Computed values

At the r2SCAN level, AlO$_3$Sc perovskite shows a root mean square displacement (RMSD) of O along the crystallographic a axis at 298 K of 0.062 Å, a u$_{rms}$(O) along b at 298 K of 0.067 Å and an rms thermal displacement of O atoms parallel to c at 298 K of 0.064 Å.
According to r2SCAN, Li2B2S5 (space group Cmcm) has a root mean square displacement (RMSD) of Li along the crystallographic a axis at 298 K of 0.201 Å, a u$_{rms}$(Li) along b at 298 K of 0.159 Å, an rms thermal displacement of Li atoms parallel to c at 298 K of 0.161 Å, a root mean square displacement (RMSD) of B along the crystallographic a axis at 298 K of 0.136 Å, a u$_{rms}$(B) along b at 298 K of 0.130 Å and an rms thermal displacement of B atoms parallel to c at 298 K of 0.135 Å.